DFT results

When C6H20I4N2O2Pb [P21/c] is calculated with r²SCAN+rVV10, the calculated energy band gap is 2.25 eV.